Calculated properties

initially bare m-HfO$_{2}$(-111) after substitution of 3.1 O/nm² by 2 Br per O removed, cell area 1.31 nm²; r2SCAN+rVV10; number of broken back bonds in the cell 0.0